Computed values

BEEF-vdW predicts that SnGe3Si6 (space group Imm2, orthorhombic) ((100) plane strained biaxially by +1.5%) has a strain-induced change in total energy of 5.104 meV/atom and an average in-plane stress (tensile positive) of 2.418 GPa.
OFR2 predicts that Ge2PtS2Te (space group P3m1, trigonal) has an enthalpy of formation of -0.1 eV atom⁻¹.
r²SCAN+D3(BJ) predicts that Cd2Sc3InO8 (space group R-3m, rhombohedral) ((0001) plane strained biaxially by -2.4%) has a V/N of 13 Å^3/atom.
optB88-vdW predicts that Ti2Co (space group I4/mmm, tetragonal) has a calculated band gap E_g of 0.0 eV. Measurements on Ti2Co (Fd-3m) find a band gap of 0 eV (a metal, no gap).
PBEsol gives Sr9P5N (space group Cm, monoclinic) (remark: doubtful) a direction-averaged optical dielectric constant of 7.238 and a zero-frequency electronic refractive index (directional average) of 2.690.
HSE06 gives CaRhSiN (space group P4/nmm, tetragonal) (remark: without LO-TO splitting) an ω_max(Γ) of 1007 cm⁻¹.
PBEsol predicts that CsNbCl6 (space group R-3, rhombohedral) (remark: doubtful) has a m_e* of 1.78 m0.
r²SCAN predicts that LuAgSSe (space group R-3m, rhombohedral) ((11-20) biaxial strain, ε_∥ = +3%, ε_⊥ = 0) has a strain-induced change in total energy of 17.50 meV/atom and an average in-plane stress (tensile positive) of 3.864 GPa.
PBEsol predicts that AgGa2Ge (space group P4/mmm, tetragonal) (remark: without LO-TO splitting) has an ω_max(Γ) of 152 cm⁻¹.
PET-MAD-S 1.6 (machine-learned potential) gives HfTa2W3C6 (space group P4mm, tetragonal) (remark: without LO-TO splitting) an ω_max(Γ) of 661 cm⁻¹.
r²SCAN gives Pb3Ge2Si (space group P3m1) (remark: metallic, and in good metals electrons carry most of the heat; the lattice part leaves out scattering by electrons, so may be too high) a lowest ω_opt(Γ) (< 0 if imaginary) of 29.50 cm⁻¹, an average κ_L at 300 K of 19.22 W/m·K, a lattice thermal conductivity κ_⊥ (normal to c) at 300 K of 19.02 W/m·K, a phonon thermal conductivity along the c-axis at 300 K of 19.61 W/m·K and a Tr(κ_L)/3 at 300 K with zero isotopic mass variance of 19.84 W/m·K.
PBEsol gives Ti2C (space group Cmcm, orthorhombic) (keeping the Ti2O lattice) an electron-phonon coupling constant λ of 0.339 and an electronic mean free path ℓ at 300 K of 5.778 nm.
MS1 gives stannite-type Cu2ZnSiTe4 (at 1.5 GPa) a V/N of 26 Å^3/atom.
PET-MAD-S 1.6 (machine-learned potential) predicts that chalcopyrite ZnSiN2 (remark: without LO-TO splitting) has an ω_max(Γ) of 878 cm⁻¹.
revTPSS predicts that V2TaSn (space group Cmcm, orthorhombic) ((001) plane strained biaxially by -2.25%) has a DOS within ~0.2 eV of E_F of 0.889 states/eV per atom.
PBEsol+DMFT predicts that Fe2CoGe (space group P4/mmm, tetragonal) ((100) biaxial strain, ε_∥ = +1%, ε_⊥ = 0) has a largest long-lived d-shell local moment in the paramagnetic state of 2.056 μB and a largest equal-time local magnetic moment of any d shell of 2.457 μB.
revTPSS predicts that BaAs2Sb (space group C2/m, monoclinic) (remark: doubtful: it includes the strain energy of another functional's geometry) has an enthalpy of formation of -0.6 eV atom⁻¹.
PBEsol predicts that wurtzite ZnS (space group P63mc) (at 2 GPa) has a lowest ω_opt(Γ) (< 0 if imaginary) of 67.12 cm⁻¹, an average κ_L at 300 K of 43.95 W/m·K, a lattice thermal conductivity κ_⊥ (normal to c) at 300 K of 43.75 W/m·K, a phonon thermal conductivity along the c-axis at 300 K of 44.35 W/m·K and a Tr(κ_L)/3 at 300 K with zero isotopic mass variance of 51.20 W/m·K. Experimentally, ZnS (cubic, F-43m) at ambient pressure has a thermal conductivity of 0.27 W/(cm K) (300 K). Experimentally, ZnS (wurtzite, P63mc) at ambient pressure has a thermal conductivity of 27 W/(m K) (in the basal plane).
CHGNet 0.3.0 (machine-learned potential) gives Ti4Cr (space group I4/m, tetragonal) ((001) plane strained biaxially by -1.5%) a V/N of 16 Å^3/atom.
PET-OMAD-S (machine-learned potential) predicts that CaMgGe (space group Pnma) has an arithmetic mean of the Voigt and Reuss shear moduli of 37.44 GPa, a VRH Young's modulus of 88.72 GPa, a VRH Poisson's ratio of 0.185, a longitudinal wave velocity of the polycrystalline aggregate of 5.379 km s⁻¹, a speed of sound (shear waves, polycrystal) of 3.345 km s⁻¹ and an elastic Debye temperature θ_D of 387.9 K.
r²SCAN+D3(BJ) predicts that NbW (space group Fd-3m, cubic) has a V/N of 17 Å^3/atom.
r²SCAN+SOC predicts that Ta2Zr4C3 (space group P3m1, trigonal) has an enthalpy of formation of -0.7 eV atom⁻¹.
r²SCAN+D3(BJ) gives YAlHfN2 (space group C2/m, monoclinic) (remark: doubtful: two programs disagree under rVV10) a mixing energy relative to Al2HfN2 and Y2HfN2 in the R-3m structure of -54.21 meV/atom.
MACE-MPA-0 (machine-learned potential) gives Cd2Hg2SSe3 (space group P3m1, trigonal) an enthalpy of formation of -0.4 eV atom⁻¹.
LDA predicts that ZrTiPbN2 (space group Cmcm, orthorhombic) has a DOS within ~0.2 eV of E_F of 0.335 states/eV per atom.
r²SCAN predicts that GaAl3As3Sb (space group P3m1, trigonal) ((0001) plane strained biaxially by -1.2%) has a V/N of 24 Å^3/atom.
SCAN+rVV10 predicts that BaMg4Sn2Si (space group P4/mmm) has an enthalpy of formation of -0.4 eV atom⁻¹.
r²SCAN gives Hf2ZnN (space group Cmcm, orthorhombic) (remark: without LO-TO splitting) an ω_max(Γ) of 563 cm⁻¹.
HSE06 predicts that AuCuGa2O4 (space group P-6m2, hexagonal) (keeping the AgCuGa2O4 lattice) (remark: without LO-TO splitting) has an ω_max(Γ) of 743 cm⁻¹.
PBEsol gives Rb2Mg2H4ClF (space group I4/mmm, tetragonal) an enthalpy of formation of -1.0 eV atom⁻¹.
r²SCAN+SOC predicts that Nb2N (space group R-3m) (at 8 GPa) has a V/N of 13 Å^3/atom.
rev-vdW-DF2 gives Ti4PtLi (space group P4/mmm, tetragonal) ((110) plane strained biaxially by -2.4%) a DOS within ~0.2 eV of E_F of 0.571 states/eV per atom, a strain-induced change in total energy of 7.909 meV/atom and an average in-plane stress (tensile positive) of -3.336 GPa.